Computed values

Crystal, Space group, Case, Theory, Remark, Result
isolated neutral Ba–Pb atom pair, -, "lowest state found, classical two-body scattering using the repulsive portion of V(R), COM collision energy", scalar-relativistic PBE0, not checked against measurements, transport cross section at 100 eV 6.50 Å²; transport cross section at 300 eV 4.14 Å²; transport cross section at 1000 eV 2.38 Å²; transport cross section at 3000 eV 1.33 Å²
organosilicate glass (SiCOH) with two methyl groups to three Si (modelled as Si27C18O45H54), -, "reaction Si-O + HBr → Si-Br + H-O of one molecule with one Si-O bond, mean over 3 typical bonds", PBE0-D3(BJ) on r2SCAN+rVV10 geometries, the same calculation in r2SCAN+rVV10 missed its lab check on reaction energies; the glass is a bond-switching model, ΔE_r with respect to the isolated gas molecule and the empty glass host (exothermic if < 0) 0.49 eV
an isolated pair of neutral Be and Ni atoms, -, "lowest electronic state found, relative to the separate atoms", scalar-relativistic CCSD(T), not checked against measurements, energy relative to the separated atoms at R = 1.4 Å 0.648 eV; energy relative to the separated atoms at R = 1.5 Å -0.284 eV; energy relative to the separated atoms at R = 1.6 Å -0.812 eV
isolated neutral Co–Br atom pair, -, "lowest electronic state found, relative to the separated-atom limit", scalar-relativistic CCSD(T), not checked against measurements, energy relative to the separated atoms at R = 1.5 Å 7.659 eV; energy relative to the separated atoms at R = 1.6 Å 3.523 eV; energy relative to the separated atoms at R = 1.8 Å -0.774 eV; energy relative to the separated atoms at R = 2 Å -2.195 eV
bare Co(0001) slab, -, "MoO2Cl2 adsorbed on a full inhibitor layer of aniline (bound by aniline → C6H6N* + ½ H2; 2.0 per nm²), 1.47 nm² supercell", rev-vdW-DF2//r2SCAN+rVV10, "not checked against measurements; the inhibitors move aside, over an unknown barrier", ΔE_ads for the molecularly adsorbed state (negative = stable) -1.35 eV
a-Al2O3 slab with 7.2 surface OH per nm², -, "reaction W(CO)6 → W(CO)5* + CO, 1.11 nm² supercell", r2SCAN+rVV10, one patch of a glass that a learned potential made; other bonds change too; the slab has a lower form, d_TS(W–O) of the bond formed in the reaction 2.59 Å; d_TS(W–C) of the bond cleaved in the reaction 2.64 Å; lower limit of the transition-state imaginary frequency 124 1/cm; zero-point vibrational energy (ZPVE) correction to the transition-state energy vs separated reactants 0.00 eV
α-quartz SiO2(0001) with a geminal silanol density of 9.7 nm⁻², -, "etch step (*O)2SiF2 + CF4(g) → (*O)SiF3 + *OCF3 (CF4 breaking the Si-O back bond), 1.44 nm² surface cell", transition-state theory on HSE06-D3(BJ)//r2SCAN+rVV10 with a ωB97M-V cluster correction, r2SCAN+rVV10 missed its lab check on barriers; a lower path may exist, log10(r/s⁻¹) for barrier crossing per vacant site from the gas at 1 Torr and 25 °C -74.7; log10(r/s⁻¹) for barrier crossing per vacant site from the gas at 1 Torr and 250 °C -42.2; log10(r/s⁻¹) for barrier crossing per vacant site from the gas at 1 Torr and 600 °C -24.8; log10 of the rate constant in s⁻¹ for reaction from the adsorbed state at 25 °C -66.4
"Mo(110), with half a layer of O in threefold hollows (2×1)", -, "N atom (in C8H24N4Ta; bonded to 2 C and Ta, and to Mo of the surface) of reacted Ta(NMe2)5 (split into C8H24N4Ta (on Mo and O) and C2H6N (on Mo)), coverage 0.89 per nm²", RPBE ΔSCF on r2SCAN+rVV10 geometries, not checked against measurements; other products may be lower, "N 1s binding energy shift relative to the average over inequivalent N atoms bonded to 2 C and Ta in gas-phase Ta(NMe2)5, with the work function of the adsorbate-free surface added 0.79 eV"
amorphous InGaZnO4 (cooled at 3 K/ps), -, "H atom (neighbours Ga at 1.65 Å (which has 3 O), In at 2.02 Å (5 O); nearest O at 2.58 and 2.66 Å) at an O vacancy holding one H (charge +1; as H on metal; the missing O was bonded to 2 In and 1 Ga; nearest metals Ga at 1.9 Å, In at 2.0 Å, In at 2.4 Å, Ga at 3.3 Å and Zn at 3.4 Å)", LAK on r2SCAN geometries, "such values missed their lab check, which had only other elements; a learned potential made the glass", ²H quadrupole coupling C_Q (eQV_zz/h) 0.067 MHz; quadrupole asymmetry parameter η 0.34
a regular Si-Si bond near the interface of Si4O5N2 on Si(001), -, "1.0 Å into the Si from interface 1, total charge 0, reaction: Si-Si + NH3 → Si-NH2 + H-Si", DFT-HSE06, one path at one site in one model; not checked against measurements, E_IS relative to neutral site + NH3(g) 0.00 eV; apparent reaction barrier measured from the isolated neutral site and gaseous NH3 2.41 eV; formation energy of the final state from the neutral site and gas-phase NH3 0.74 eV
gaseous Zr(OH), -, name: hydroxozirconium, CCSD(T)//ωB97X-D3(BJ), not checked against measurements; spin-contaminated, vertical detachment energy of the anion 0.60 eV
gaseous Cu(acac)(PF3), -, name: (acetylacetonato)(trifluorophosphine)copper, B2GP-PLYP-D3(BJ)//ωB97X-D3(BJ), not checked against measurements, first vertical ionization energy 8.48 eV; adiabatic IP 8.05 eV; adiabatic electron affinity (AEA) 0.13 eV; vertical detachment energy of the anion 2.95 eV
monoclinic HfO2, P21/c, "Bi on Hf's site, net spin 1 μB at charge 0 and 0 μB at charge -1", DFT-r2SCAN, one charge is never the lowest (negative U); such values missed their lab check, full width at half maximum of the emission band at 0 K for electron capture at charge 0 0.55 eV
interstitial F at the Σ3 (112)[1-10] symmetric tilt grain boundary in fluorite CoSi2, -, 1.04 nm² per solute atom, RPBE, not checked against measurements; the fracture surfaces are metastable, "Rice-Wang change in work of separation per solute atom, solute at its most stable site on either fracture surface (negative if embrittling) -2.38 eV"
a bilayer of α-In2Se3-type In2S3 (fourfold side down) on α-In2Se3-type In2S3 (fourfold side up) in AcBbA CbBaC stacking, -, "sites lettered from the bottom, anions in capitals", r2SCAN+rVV10, "not checked against measurements; a layer's own planes slip at some shifts, so it may keep its form only by symmetry", energy relative to AcBbA BaAcB stacking 5.28 meV per unit cell; perpendicular distance between facing atomic planes of neighbouring layers 3.009 Å; in-plane rigid-layer mode frequency 14.7 1/cm; wavenumber of the rigid-layer breathing mode 24.3 1/cm
an isolated pair of neutral W and Au atoms, -, "lowest electronic state found, classical scattering by the repulsive part of the potential, Au striking W at rest, by laboratory energy", scalar-relativistic r2SCAN, not checked against measurements, nuclear stopping cross section at 207 eV 567 eV Å²; nuclear stopping cross section at 621 eV 1140 eV Å²; nuclear stopping cross section at 2071 eV 2300 eV Å²; nuclear stopping cross section at 6214 eV 4060 eV Å²